triclinic C10H6Cl4GaNSe2 (P-1) by DFT-HSE06 => calculated E_g 1.73 eV
LiMgSeI (R3m) by r²SCAN+rVV10 => calculated E_g 3.65 eV
Cs2Bi2PuS6 (C2/m) by r²SCAN+rVV10 => calculated E_g 0.79 eV
Pb8Y6OF32 (R-3) by DFT-HSE06 => calculated E_g 5.62 eV
orthorhombic CaPtO3 (Pnma) by DFT-HSE06 => calculated E_g 2.19 eV
cubic CdPo (F-43m) by DFT-HSE06 => calculated E_g 0.18 eV
monoclinic C8H10Cu2F4N4O2 (P2_1/c) by DFT-HSE06 => calculated E_g 3.46 eV
hexagonal CaHfSe3 (P6_3/mmc) by DFT-HSE06 => calculated E_g 0.00 eV